Calculated properties

Task: estimate the transition-state theory on r2SCAN+rVV10 (no better than guessing on published processes) result for the initial uptake of tricarbonyl(trimethylenemethane)ruthenium after the inhibitor thiophene (100 Pa; a layer with a one-molecule gap in each cell wherever it stays) on pristine Ru(0001) compared to a-SiO2 with a surface OH density of 4.1 per nm² (precursor gas at 10 Pa) (remark: this method missed its lab check on sticking probabilities; first steps on ideal surfaces, not a film's selectivity; one patch of a glass that a learned potential made; the reference surface relaxed to a lower form; the slab has a lower form; this approach missed its lab check on selectivity; uptake on Ru(0001) is rough).
Answer: log10 of the uptake rate on Ru(0001) over that on SiO2 (150 °C) 7.6